Calculated properties

ωB97X-D3(BJ) gives the product complex for the gas-phase abstraction reaction CoH(PF₃)₄ + OH → Co(PF₃)₄ + H₂O (doublet) a length of the Co–H bond that is cleaved in the reaction of 3.20 Å, a Mayer bond order (MBO) of the Co–H bond cleaved during the reaction of 0.00, an O-H internuclear distance for the bond formed in going from reactants to products of 0.97 Å and a Mayer bond order of the new O–H bond made by the reaction of 0.97.